tetragonal rutile SnO2, zinc-zinc pair (Zn(Sn)–Zn(Sn)), q = -3, S = 1/2, approximate Cs symmetry; r2SCAN on HSE06 geometries; summed spin population Σρ(O) 1.01 electrons; summed spin population Σρ(Sn) -0.01 electrons; summed spin population Σρ(Zn) 0.00 electrons
the reaction CH3CH2OH* → CH2CH2OH* + H* on Rh(111) precovered with 2.5 Me-amd per nm², 1.57 nm² cell, Me-amd: N,N'-dimethylacetamidinate; RPBE//rev-vdW-DF2 (remark: any barrier to entering the layer is left out); transition-state energy referenced to the vapour-phase reactant 1.43 eV
Si/Ti-terminated Ti5Si3(0001) with adsorbed TiCl3; detailed balance with unit sticking on RPBE//rev-vdW-DF2 (remark: the same calculation in rev-vdW-DF2 missed its lab check on binding energies; the program warned about an electronic state); log10 k_des (s⁻¹) at 200 °C -12.5; log10 k_des (s⁻¹) at 300 °C -7.3; log10 k_des (s⁻¹) at 400 °C -3.6
gaseous TeMe(OtBu)⁺, doublet, cation of: (tert-butoxo)(methyl)tellurium; ωB97X-D3(BJ); r(Te-C) (center to ligand) 2.083 Å; R_Te–O 1.877 Å; bond angle ∠(C–Te–O) 92 degrees
Si(100)-2×1 with the dangling bond of every dimer atom saturated by one F, etch step (*Ge)2(*GeF)SiF + F2(g) → (*Ge)(*GeF)SiF2 + *GeF (F2 breaking the Si-Ge back bond; Ge in place of three of the site's Si neighbours), 1.18 nm² slab model; HSE06-D3(BJ)//r2SCAN+rVV10 (remark: its k-points omit Γ, so the gap may be too wide); calculated thin-slab bandgap (before the etch step, surface states included) 1.89 eV; E_HOMO (slab, before reaction, vs. vacuum) -7.19 eV; vacuum-aligned LUMO level of the starting slab -5.30 eV; calculated band gap Eg of the thin slab after reaction (surface states included, any gas-phase product removed) 2.07 eV; highest occupied energy level of the slab relative to vacuum after the reaction step and removal of any gaseous product -7.37 eV; position of the slab's lowest empty electronic level after the step and loss of any gaseous product (vacuum level set to zero) -5.30 eV
rhombohedral Bi2Se3, phosphorus at the bismuth position, μi = μi(pure element) for every species; r2SCAN+rVV10 with HSE06 band edges (remark: not checked against measurements); defect formation energy at mid-gap 1.30 eV; q minimizing the formation energy E_f(q) at EF = Eg/2 above the VBM 0.00 e
4H-SiC, silicon-aluminum pair (Si(C)–Al(Si)), 4H polytype, charge 0, spin 1/2, on the quasi-cubic site of C and the quasi-cubic site of Si, about C3v symmetry, nucleus: C with 4 Si at 1.87 to 1.89 Å, 5.86 Å from the atom with the most spin, mean of 6 alike; HSE06; A_iso(¹³C) 2.05 MHz; dipolar ¹³C hyperfine coupling constant T (A∥ = a_iso + 2T) 0.53 MHz; spin density integrated over the atom's Voronoi cell 0.004 electrons; atomic p spin population ρp (PAW sphere) 0.002 electrons
θ-Al2O3 [C2/m], N on O's site next to interstitial H, charge 0, at a 3-fold site of O, Cs symmetry, local vibrational mode: the 2nd highest of 2, a bend or wag of H across its bond to N; PBEsol at r2SCAN's lattice (remark: may lie within the host's longitudinal optical band); ω_harm 983 cm-1